Simulation summary

LiTaF6 (R-3) by DFT-r2SCAN -> energy above hull 0.0 meV/atom, cohesive energy 5.34 eV/atom, density 4.71 g/cm³, formation energy with spin-orbit coupling -3.490 eV/atom
strontium nickel sulfide SrNi₂S₄ (P2₁/m, no. 11) by DFT-r2SCAN -> hole mass (along b) 3.5 m_e, hole mass (at 14° from the normal to the bc plane) 3.9 m_e, hole mass (at 14° from c) 6.0 m_e
lithium thallium thorium sulfide LiTlThS₃ (Cmcm, no. 63) by r2SCAN+rVV10 -> electron density of states mass 2.0 m_e, effective density of conduction states at 300 K 7.1e+19 per cm³, distance to the next conduction band 0.00 eV, hole mass 0.75 m_e, hole density of states mass 0.70 m_e, effective density of valence states at 300 K 1.5e+19 per cm³
Ba₄SbAsO (Cmcm, no. 63) by r2SCAN + spin-orbit coupling -> valence spin splitting 0.00 meV, valence spin splitting coefficient α 0.00 eV Å, conduction spin splitting 0.00 meV, conduction spin splitting coefficient α 0.00 eV Å
La2Pt9Zn (Cmmm) by DFT-r2SCAN -> mean Bader basin volume (La) 20.0 Å³, mean Bader basin volume (Pt) 18.9 Å³, mean Bader basin volume (Zn) 12.0 Å³
Zr-Ru-Ag compound Zr₅Ru₄Ag (P4/mmm, no. 123) by DFT-r2SCAN -> permittivity at 633 nm (ε1) 1.8, permittivity at 633 nm (ε2) 21
Fe-Co-Rh compound Fe₅CoRh₂ (I4/mmm, no. 139) by DFT-r2SCAN -> colour CIELAB (L*) 79, colour CIELAB (a*) -1, colour CIELAB (b*) -2, colour CIELAB (C*) 2
rubidium thallium mercury chloride Rb₃Tl₃HgCl₈ (R-3m, no. 166) by r2SCAN+rVV10 -> formation energy -1.54 eV/atom
PrScGe (I4/mmm) by DFT-r2SCAN (remark: 4f moments left out) -> log moment slope with log volume 0.10, hydrostatic bulk modulus 69.4 GPa
thallium actinium uranium telluride Tl₃Ac₂UTe₆ (C2/m, no. 12) by r2SCAN+rVV10 -> formation energy -1.16 eV/atom
Ca2InGaN2 (P4mm) by DFT-HSE06 -> calculated band gap with spin-orbit coupling 0.00 eV
Mg-Pd-Ag compound Mg₃PdAg₂ (P4/mmm, no. 123) by DFT-r2SCAN -> absorption of a small sphere in water (400 to 700 nm) 21 μm²/μm³, absorption of a small sphere in water (700 to 1350 nm) 1.4 μm²/μm³
scandium zirconium silicide ScZr₂Si₂ (P4/mbm, no. 127) by DFT-r2SCAN -> elastic constant (C11) 252 GPa, elastic constant (C12) 54.2 GPa, elastic constant (C13) 80.9 GPa, elastic constant (C33) 195 GPa, elastic constant (C44) 109 GPa, elastic constant (C66) 79.3 GPa
Ba-Cu-Zn-Ga compound Ba₂CuZn₄Ga₃ (P-4m2, no. 115) by DFT-r2SCAN -> quadrupole coupling size (Cu) 27.5 MHz, highest NQR line (Cu) 13.7 MHz
BiCr₂GeO₈ (Cmmm, no. 65) by r2SCAN+U -> reflectance (450 nm) 21 %, reflectance (550 nm) 19 %, reflectance (633 nm) 18 %, reflectance (650 nm) 18 %
zinc cobalt selenide ZnCo₄Se₈ (F-43m, no. 216) by DFT-r2SCAN -> formation energy -0.37 eV/atom